Computed values

We ran DD-PBE0 on HSE06 geometries on the Cr_Zr defect in baddeleyite (ZrO₂) (charge -1, spin 3/2, about C1 symmetry, nucleus: Cr with 6 O at 1.93 to 2.23 Å, part of the defect and with the most spin) (remark: transition-metal guests' couplings missed their lab check; the orbital term is left out, and may be large) and found that its ⁵³Cr isotropic HFCC a_iso is 31.2 MHz and its b(⁵³Cr) (hyperfine convention A∥ = a_iso + 2b) is -1.23 MHz. When Cr on La's site in hexagonal La2O3 [P-3m1] (charge +1, spin 1, about C3v symmetry, nucleus: Cr with 4 O at 1.77 to 1.82 Å, part of the defect and with the most spin) is calculated with PBEsol on HSE06 geometries (remark: transition-metal guests' couplings missed their lab check; the orbital term is left out, and may be large), the ⁵³Cr isotropic HFCC a_iso is 23.4 MHz and the b(⁵³Cr) (hyperfine convention A∥ = a_iso + 2b) is -10.8 MHz.